* Mg3S4Zn (R-3m): DFT (PBEsol) (remark: without LO-TO splitting) highest-frequency Γ mode without LO–TO splitting 388 cm⁻¹
* CdHgSTe (Pmm2), +1.6% biaxial strain in the (001) plane, other dimensions held: DFT (PBEsol) (remark: without LO-TO splitting) highest-frequency Γ mode without LO–TO splitting 243 cm⁻¹